Sr2MnReO6 (P21/c): calculated and measured properties

### Net moment
| source | value | notes |
|---|---|---|
| r2SCAN | 0.366 μB/atom | calculated |
| r2SCAN+U | 0.4 μB/atom | calculated |
| r2SCAN+rVV10 | 0.35 μB/atom | calculated |
| lab | 0.28 μB | saturation moment per atom, double perovskite, 4.2 K, at 5 T |